Simulation summary

transition-state theory on rev-vdW-DF2//r2SCAN+rVV10 (no better than guessing on published processes) predicts that the initial uptake of Si2H6 with no inhibitor on bare Si(100), with buckled dimers (p(2×2)) versus methylated amorphous SiO2 (a model of SiOCH), with 2.8 Si-CH3 and 1.4 OH per nm² (under 10 Pa of precursor) (remark: this method missed its lab check on sticking probabilities; first steps on ideal surfaces, not a film's selectivity; one patch of a glass that a learned potential made; the slab may have a lower form; this approach missed its lab check on selectivity) has a Δlog₁₀(uptake rate) at 400 °C (bare Si minus SiOCH) of 10.3.